Computed values

| Crystal | Symmetry | Case | Functional | Remark | E_form [eV per atom] |
|---|---|---|---|---|---|
| SnCdTlKTe₄ | I222 | - | PET-MAD-S 1.6 (machine-learned potential) | - | -0.62 |
| Co₃Mo₃Nb | P-6m2 | - | GGA-PBEsol | - | -0.09 |
| Ni₂TaTe₂ | Pnma | two-dimensional (2D) nanosheet, 1 layer | rVV10 | - | -0.23 |
| InSb₂Te₄ | R-3m | two-dimensional (2D) nanosheet, 1 layer | rev-vdW-DF2 | - | -0.10 |
| Sr2Au2Bi | P4/mbm | - | r²SCAN | - | -0.82 |
| Cs2BaCd2S4 | C2/m | - | r²SCAN | - | -1.40 |
| MoWZrN₂ | Cc | - | TM | doubtful: it includes the strain energy of another functional's geometry | -0.71 |
| Au₅Ag₃Li₃ | Cm | - | PET-OMAD-S (machine-learned potential) | - | -0.29 |
| IrLi₄O₄ | I4/m | - | r2SCAN+D3(BJ)-ATM | not the ground state | -1.71 |
| CdAuCs₂O | P2₁/m | - | SevenNet-0 (machine-learned potential) | doubtful: it relaxed to a cell whose proportions differ from the given one's by over 8% | -0.68 |
| ZnMo₂ | P-3m1 | - | LDA | doubtful: it includes the strain energy of another functional's geometry | 0.09 |
| AlZnPtRu | F-43m | - | LDA | doubtful: it includes the strain energy of another functional's geometry | -0.62 |
| PdAg₃Ca₃Sr | Pmm2 | - | r²SCAN | - | -0.35 |
| K2Rh2Se3S | Cm | - | LAK | doubtful: it includes the strain energy of another functional's geometry | -0.88 |
| AlGaSe₃ | Cmc2₁ | - | r2SCAN+D3(BJ) | - | -0.76 |
| Al₂Ga₂BN₅ | Imm2 | - | LAK | doubtful: it includes the strain energy of another functional's geometry | -0.95 |